| Formula | Symmetry | System | experiment | Functional | Workfunction [eV] |
|---|---|---|---|---|---|
| orthorhombic HoNiCu4 intermetallic | Cmmm | (131) slab, nonmagnetic calculation | - | r²SCAN | 4.06 |
| Ta3Nb | Fm-3m | (110) surface | - | r2SCAN+rVV10 | 4.87 |
| trigonal praseodymium zinc phosphide (PrZn2P2) | P-3m1 | (0001) slab | - | r²SCAN | 3.85 |
| orthorhombic LiSrTl4 intermetallic | Cmcm | (100) slab | - | r²SCAN | 3.48 |
| tetragonal Nd2Co2In intermetallic | P4/mbm | (301) slab | - | r²SCAN | 3.27 |
| rhombohedral titanium vanadium sulfide (Ti3VS6) | R-3 | (11-23) slab | - | r²SCAN | 4.97 |
| (131)-oriented C54 titanium disilicide surface | - | - | TiSi2 (Fddd): work function 4.1 eV | r²SCAN | 4.14 |
| TiPtSi | Pnma | (112) surface | - | r²SCAN | 4.63 |
| trigonal Ti2Mn4Al3 intermetallic | P-3m1 | (02-23) slab | - | r²SCAN | 3.69 |
| cubic Co2RuGa intermetallic | Fm-3m | (110) slab | - | r²SCAN | 4.76 |
| rhombohedral Hf2NiGa3 intermetallic | R-3m | (11-23) slab | - | r²SCAN | 4.12 |
| rhombohedral palladium sulfide (Pd3S2) | R32 | (10-11) slab | - | r²SCAN | 4.90 |
| orthorhombic TaZnAl intermetallic | Amm2 | (010) slab | - | r²SCAN | 4.48 |
| Pt2ZnGa | P4/mmm | (101) surface | - | r2SCAN+rVV10 | 4.92 |
| orthorhombic ZrNiIr intermetallic | Imma | (211) slab, nonmagnetic calculation | - | r²SCAN | 4.14 |
| (211)-oriented tetragonal Ti6C2N surface | P4_2/mnm | - | - | r²SCAN | 3.35 |
| Fe13Ge2 | C2/m | (110) surface | - | r²SCAN | 4.24 |
| orthorhombic ytterbium magnesium germanide (YbMgGe) | Pnma | (112) slab | - | r²SCAN | 3.66 |
| monoclinic praseodymium platinum phosphide (PrPt8P2) | C2/m | (11-2) slab | - | r²SCAN | 4.86 |
| orthorhombic Pd5CuIn2 intermetallic | Pbam | (201) slab | - | r²SCAN | 4.63 |
| rhombohedral Mo4Ru intermetallic | R-3m | (11-20) slab | - | r²SCAN | 4.62 |
| hexagonal scandium niobium boride (ScNb2B6) | P6/mmm | (20-21) slab | - | r²SCAN | 3.96 |
| Sc7Al3 | Immm | (012) surface | - | GGA-PBEsol | 3.49 |
| tetragonal Fe8Co intermetallic | I4/mmm | (211) slab | - | r²SCAN | 4.25 |
| Y8ZrN6 | R-3 | (0001) surface | - | r²SCAN | 4.10 |
| tetragonal niobium zinc silicide (Nb4ZnSi) | P4/mcc | (211) slab | - | r²SCAN | 4.24 |
| hexagonal La2Cd6Sn3 intermetallic | P-62m | (10-10) slab | - | r²SCAN | 3.79 |
| rhombohedral hafnium oxide (Hf3O) | R-3c | (0001) slab | - | GGA-PBEsol | 4.28 |
| MgZr2Ga2 | P4/mbm | (111) surface | - | r²SCAN | 4.10 |
| (311)-oriented D03 GaFe3 surface | Fm-3m | - | - | r²SCAN | 4.00 |
| LaPdSn | Pnma | (010) surface | - | GGA-PBEsol | 3.61 |
| cubic copper scandium selenide (CuSc2Se4) | Fd-3m | (310) slab | - | r2SCAN+rVV10 | 5.49 |